Calculated properties

HSE run on monoclinic ordered BeZnTe₀.₅S₁.₅ in Cm (remark: doubtful) finished: hole effective mass mh* harmonically averaged over directions = 0.362 mₑ
r²SCAN+rVV10 run on trigonal HfPtS₃Te in P3m1 finished: hole effective mass mh* harmonically averaged over directions = 1.599 mₑ, median optical excitation energy = 3.127 eV
GGA-PBEsol run on K2SF2Cl4 in I4/mmm, on the lattice of K2SeF2Cl4 finished: hole effective mass mh* harmonically averaged over directions = 1.685 mₑ
r²SCAN+D4 run on tetragonal Ba₄Bi₂S in I4/mmm finished: hole effective mass mh* harmonically averaged over directions = 0.549 mₑ
GGA-PBEsol run on rhombohedral ordered CdS₀.₈Se₀.₂ in R3m finished: hole effective mass mh* harmonically averaged over directions = 0.292 mₑ
SCAN+rVV10 run on monoclinic SnPtS₄ in C2/m (remark: doubtful) finished: hole effective mass mh* harmonically averaged over directions = 0.626 mₑ
rSCAN run on triclinic PdTe₂Br₆ in P1̄ (remark: doubtful) finished: hole effective mass mh* harmonically averaged over directions = 1.754 mₑ
r²SCAN+rVV10 run on monoclinic ordered ZrSSe₀.₅Te₀.₅ in Pm (remark: doubtful) finished: hole effective mass mh* harmonically averaged over directions = 0.418 mₑ
r²SCAN run on orthorhombic Cd₅HgSTe₅ in Pmm2 finished: hole effective mass mh* harmonically averaged over directions = 0.183 mₑ
GGA-PBEsol run on cubic TaCoSi in F4̄3m (remark: doubtful) finished: hole effective mass mh* harmonically averaged over directions = 0.673 mₑ
GGA-PBEsol run on CaInCuS3 in Cmcm (remark: doubtful) finished: hole effective mass mh* harmonically averaged over directions = 2.255 mₑ
rev-vdW-DF2 run on tetragonal LiCuBi₂O₂S₂ in P4̄m2 (remark: doubtful) finished: hole effective mass mh* harmonically averaged over directions = 0.962 mₑ